Computed values

Q: What does DFT (r2SCAN) give for a Cl interstitial defect in cubic ZrN in Fm-3m, no. 225 (Cl kicks out one N and occupies its site, Cl2 partial pressure of 1 bar, neglecting compound formation) (remark: not checked against measurements; the small cell strains the interstitial, raising its energy)?
A: The log₁₀ solubility of Cl (Cl/host atomic ratio) at 100 °C is -91.1, the log₁₀ solubility of Cl (Cl/host atomic ratio) at 400 °C is -52.5 and the log₁₀ solubility of Cl (Cl/host atomic ratio) at 800 °C is -34.5.